{"compound": "MgCoNi2C", "space_group": "P4/mmm", "system": "neutral Ni vacancy, 30-atom cell, from the pure elements", "method": "BEEF-vdW", "remark": "doubtful: it includes the strain energy of another functional's geometry", "defect formation energy [eV]": 0.52}